Simulation summary

formula & system & functional & remark & binding energy (positive if they attract) (between neutral defects) [eV] \\
\hline
monoclinic hafnia & V$_\text{Hf}$-W$_\text{Hf}$ associate & HSE06 hybrid DFT & the host may rearrange around W_Hf–v_Hf(0); W_Hf–v_Hf can rearrange into a lower defect; the host may rearrange around v_Hf(0) & 3.39 \\